When the cubic AlSb(110)/chalcopyrite AgGaTe$_{2}$(110) interface, coincidence cell 3 is calculated with r2SCAN+rVV10 (remark: this method missed its lab check), the valence offset (film less substrate) is 0.08 eV and the conduction offset (film less substrate) is 0.72 eV.
When the zinc-blende ZnTe(110)/tetragonal TlInTe$_{2}$(110) interface is calculated with r2SCAN+rVV10 with HSE06 band edges, the valence offset (film less substrate) is -0.21 eV and the conduction offset (film less substrate) is 0.91 eV.
We ran r2SCAN+rVV10 with HSE06 band edges on the kesterite Cu$_{2}$ZnGeTe$_{4}$(100)/monoclinic Sb$_{2}$AsS$_{2}$(20$\bar{1}$) interface and found that its valence offset (film less substrate) is -0.24 eV and its conduction offset (film less substrate) is -0.46 eV.
When the trigonal CaIr$_{2}$P$_{2}$(0001)/cubic K$_{2}$PdCl$_{6}$(111) interface is calculated with r2SCAN+rVV10 with HSE06 band edges, the valence offset (film less substrate) is 1.60 eV and the conduction offset (film less substrate) is 0.13 eV.
We ran r2SCAN+rVV10 with HSE06 band edges on the rhombohedral RbHoO$_{2}$(10$\bar{1}$4)/tetragonal GeO$_{2}$(110) interface (remark: 4f levels left out) and found that its valence offset (film less substrate) is 1.06 eV and its conduction offset (film less substrate) is 2.38 eV.
We ran r2SCAN+rVV10 with HSE06 band edges on the tetragonal Cs$_{2}$HgO$_{2}$(001)/tetragonal MgF$_{2}$(100) interface and found that its valence offset (film less substrate) is 8.00 eV and its conduction offset (film less substrate) is 1.78 eV.
When the cubic SiGe(110)/orthorhombic RuAs$_{2}$(010) interface is calculated with r2SCAN+rVV10 with HSE06 band edges, the valence offset (film less substrate) is 0.87 eV and the conduction offset (film less substrate) is 0.88 eV.
When the tetragonal CuInSe$_{2}$(110)/tetragonal InGaAs$_{2}$(100) [zincblende (110)] interface is calculated with r2SCAN+rVV10 with dielectric-dependent hybrid r2SCAN band edges (remark: not checked against measurements), the valence offset (film less substrate) is -0.24 eV and the conduction offset (film less substrate) is -0.06 eV.